First-principles data

At the GGA-PBEsol level, a (001) film of Ag (about 8 Å thick) shows an a of 2.865 Å, a mean nearest-neighbor separation of 2.842 Å and a vertical height h between the lowest and highest atoms of 6.027 Å.